Computed values

Within r2SCAN meta-GGA, Ba2ScGaO5 (No. 74) is found to have a vibrational frequency with the highest IR intensity of 267 cm-1, an absolute infrared intensity of the most intense band of 1309 km/mol, a total integrated IR intensity of 7562 km/mol and a highest LO frequency of the IR-active modes of 817 cm-1.
As measured, MgS (NaCl type, Fm-3m) has a zone-centre LO phonon of 430 cm⁻¹. Within r2SCAN meta-GGA, MgS (magnesium sulfide) (No. 160) is found to have a vibrational frequency with the highest IR intensity of 339 cm-1, an absolute infrared intensity of the most intense band of 458 km/mol, a total integrated IR intensity of 764 km/mol and a highest LO frequency of the IR-active modes of 435 cm-1.
V4SiSe4S4 (F-43m) was studied in r2SCAN+U and PBEsol+U, where its vibrational frequency with the highest IR intensity equals 382 cm-1, its absolute infrared intensity of the most intense band equals 462 km/mol, its total integrated IR intensity equals 2212 km/mol and its highest LO frequency of the IR-active modes equals 420 cm-1.
NiFeV4O12 (C2) was studied in r2SCAN+U and HSE06, where its vibrational frequency with the highest IR intensity equals 667 cm-1, its absolute infrared intensity of the most intense band equals 9432 km/mol, its total integrated IR intensity equals 20016 km/mol and its highest LO frequency of the IR-active modes equals 1027 cm-1.
Within r2SCAN+U and HSE06, MnGa4O8 (No. 12) is found to have a vibrational frequency with the highest IR intensity of 549 cm-1, an absolute infrared intensity of the most intense band of 2812 km/mol, a total integrated IR intensity of 10343 km/mol and a highest LO frequency of the IR-active modes of 807 cm-1.
omeiite (OsAs2) was studied in r2SCAN meta-GGA, where its vibrational frequency with the highest IR intensity equals 180 cm-1, its absolute infrared intensity of the most intense band equals 557 km/mol, its total integrated IR intensity equals 1448 km/mol and its highest LO frequency of the IR-active modes equals 288 cm-1.
Within r2SCAN+rVV10 and r2SCAN, Zn2P2S6 (zinc phosphorus trisulfide) (No. 12) is found to have a vibrational frequency with the highest IR intensity of 565 cm-1, an absolute infrared intensity of the most intense band of 1018 km/mol, a total integrated IR intensity of 3474 km/mol and a highest LO frequency of the IR-active modes of 600 cm-1.
Within r2SCAN meta-GGA, baddeleyite-type NbON (P21/c) is found to have a vibrational frequency with the highest IR intensity of 431 cm-1, an absolute infrared intensity of the most intense band of 1270 km/mol, a total integrated IR intensity of 6417 km/mol and a highest LO frequency of the IR-active modes of 805 cm-1.
Within r2SCAN+U and HSE06, CaMn4O6 (No. 4) is found to have a vibrational frequency with the highest IR intensity of 485 cm-1, an absolute infrared intensity of the most intense band of 1619 km/mol, a total integrated IR intensity of 8353 km/mol and a highest LO frequency of the IR-active modes of 715 cm-1.
AgBi2Se3F (No. 11) was studied in r2SCAN meta-GGA, where its vibrational frequency with the highest IR intensity equals 67 cm-1, its absolute infrared intensity of the most intense band equals 634 km/mol, its total integrated IR intensity equals 3938 km/mol and its highest LO frequency of the IR-active modes equals 260 cm-1.
Sr3CaO4 (No. 65) was studied in r2SCAN meta-GGA, where its vibrational frequency with the highest IR intensity equals 198 cm-1, its absolute infrared intensity of the most intense band equals 1175 km/mol, its total integrated IR intensity equals 5183 km/mol and its highest LO frequency of the IR-active modes equals 496 cm-1.
MgZn3S4 (No. 215) was studied in r2SCAN meta-GGA, where its vibrational frequency with the highest IR intensity equals 278 cm-1, its absolute infrared intensity of the most intense band equals 1608 km/mol, its total integrated IR intensity equals 2409 km/mol and its highest LO frequency of the IR-active modes equals 396 cm-1.
AgGeBO4 (No. 82) was studied in r2SCAN meta-GGA, where its vibrational frequency with the highest IR intensity equals 888 cm-1, its absolute infrared intensity of the most intense band equals 2815 km/mol, its total integrated IR intensity equals 5722 km/mol and its highest LO frequency of the IR-active modes equals 1037 cm-1.
Within PBEsol+U, TiNbO4 (No. 109) is found to have a vibrational frequency with the highest IR intensity of 312 cm-1, an absolute infrared intensity of the most intense band of 2894 km/mol, a total integrated IR intensity of 10724 km/mol and a highest LO frequency of the IR-active modes of 793 cm-1.
BiCu2InSe4 (No. 121) was studied in r2SCAN+rVV10 and r2SCAN, where its vibrational frequency with the highest IR intensity equals 149 cm-1, its absolute infrared intensity of the most intense band equals 376 km/mol, its total integrated IR intensity equals 1076 km/mol and its highest LO frequency of the IR-active modes equals 213 cm-1.
Within r2SCAN+U and HSE06, Ca2CoSbO6 (No. 14) is found to have a vibrational frequency with the highest IR intensity of 308 cm-1, an absolute infrared intensity of the most intense band of 987 km/mol, a total integrated IR intensity of 9449 km/mol and a highest LO frequency of the IR-active modes of 738 cm-1.
Within PBEsol+U, BaCoF4 (No. 9) is found to have a vibrational frequency with the highest IR intensity of 217 cm-1, an absolute infrared intensity of the most intense band of 162 km/mol, a total integrated IR intensity of 1392 km/mol and a highest LO frequency of the IR-active modes of 490 cm-1.
BaSrPdO3 (No. 44) was studied in r2SCAN meta-GGA, where its vibrational frequency with the highest IR intensity equals 555 cm-1, its absolute infrared intensity of the most intense band equals 1172 km/mol, its total integrated IR intensity equals 3959 km/mol and its highest LO frequency of the IR-active modes equals 645 cm-1.
HfTiS6 (No. 6) was studied in r2SCAN+rVV10 and r2SCAN, where its vibrational frequency with the highest IR intensity equals 263 cm-1, its absolute infrared intensity of the most intense band equals 1048 km/mol, its total integrated IR intensity equals 2125 km/mol and its highest LO frequency of the IR-active modes equals 575 cm-1.
Within r2SCAN+rVV10 and r2SCAN, WO2Cl2 (Pmc21) is found to have a vibrational frequency with the highest IR intensity of 780 cm-1, an absolute infrared intensity of the most intense band of 2015 km/mol, a total integrated IR intensity of 5284 km/mol and a highest LO frequency of the IR-active modes of 1002 cm-1.
Na2Ge2S5 (No. 63) was studied in r2SCAN meta-GGA, where its vibrational frequency with the highest IR intensity equals 392 cm-1, its absolute infrared intensity of the most intense band equals 229 km/mol, its total integrated IR intensity equals 1891 km/mol and its highest LO frequency of the IR-active modes equals 460 cm-1.
Within r2SCAN+U, La2ZnNiO6 (C2/m) is found to have a vibrational frequency with the highest IR intensity of 586 cm-1, an absolute infrared intensity of the most intense band of 1176 km/mol, a total integrated IR intensity of 8087 km/mol and a highest LO frequency of the IR-active modes of 660 cm-1.
EuCrO4 (No. 141) was studied in PBEsol+U, where its vibrational frequency with the highest IR intensity equals 886 cm-1, its absolute infrared intensity of the most intense band equals 1805 km/mol, its total integrated IR intensity equals 3406 km/mol and its highest LO frequency of the IR-active modes equals 985 cm-1.
AgSb2O6 (No. 12) was studied in PBEsol+U, where its vibrational frequency with the highest IR intensity equals 502 cm-1, its absolute infrared intensity of the most intense band equals 2358 km/mol, its total integrated IR intensity equals 6595 km/mol and its highest LO frequency of the IR-active modes equals 638 cm-1.